initially adsorbate-free Al(111) slab with F added at an areal density of 10.9 nm⁻², recoil ejection of AlF from the surface, kick along the outward normal to the group AlF as a whole with ligands that it shared with its neighbours, which has 6 Al-Al and 1 F-Al bonds to the surface and whose Al lies 4.28 Å below the highest atom, 0.83 nm² cell at 0 K / r²SCAN molecular dynamics (remark: not checked against measurements) / outward kinetic energy left to the AlF once it has escaped (estimated after a recoil of 4.375 eV) 0.06 eV / outward kinetic energy left to the AlF once it has escaped (estimated after a recoil of 4.879 eV) 0.20 eV / outward kinetic energy left to the AlF once it has escaped (estimated after a recoil of 5.147 eV) 0.26 eV / outward kinetic energy left to the AlF once it has escaped (estimated after a recoil of 5.701 eV) 0.59 eV / outward kinetic energy left to the AlF once it has escaped (estimated after a recoil of 6.726 eV) 1.45 eV